DFT results

AlMg (P4/mmm) | r2SCAN meta-GGA | resistivity at 300 K of a square wire 8 nm wide in r2SCAN: 10.4 μΩ cm
CuIr4 (R-3m) | r2SCAN meta-GGA | resistivity at 300 K of a square wire 8 nm wide in r2SCAN: 11.3 μΩ cm
Rb2Au3Pb (Pmma) | r2SCAN meta-GGA | resistivity at 300 K of a square wire 8 nm wide in r2SCAN: 98.7 μΩ cm
BHf5N4 (R-3m) | r2SCAN meta-GGA | resistivity at 300 K of a square wire 8 nm wide in r2SCAN: 37.5 μΩ cm
ErGePt (Pnma) | r2SCAN meta-GGA | resistivity at 300 K of a square wire 8 nm wide in r2SCAN: 36.2 μΩ cm
BMoTi (Cmcm) | r2SCAN meta-GGA | resistivity at 300 K of a square wire 8 nm wide in r2SCAN: 14.7 μΩ cm
Ni3Sn7 (Im-3m) | r2SCAN meta-GGA | resistivity at 300 K of a square wire 8 nm wide in r2SCAN: 78.3 μΩ cm
Sc4TaN5 (I4/m) | r2SCAN meta-GGA | resistivity at 300 K of a square wire 8 nm wide in r2SCAN: 35.3 μΩ cm
In3Te2 (R-3m) | r2SCAN meta-GGA | resistivity at 300 K of a square wire 8 nm wide in r2SCAN: 47.5 μΩ cm
Ga3NiRh2 (P4/mmm) | r2SCAN meta-GGA | resistivity at 300 K of a square wire 8 nm wide in r2SCAN: 42.0 μΩ cm